Interstitial Cl in wurtzite AlN (space group P63mc) was studied in hybrid DFT (HSE06), where its shortest Cl–N separation, defect charge +1 equals 1.68 Å and its shortest Cl–Al separation, defect charge -1 equals 2.07 Å.